In substituting for P near the interface between Al2O3 and In-terminated InP(001), 7.8 Å into the InP from interface 2, the lower cation-terminated (001) face of InP against Al2O3, at a site bonded to 4 In; HISS (remark: one site in one model; includes a wider rearrangement of the stack; its depth differs with its charge; the same calculation in HSE06 missed its lab check); +4/+2 CTL relative to the InP VBM: 0.24 eV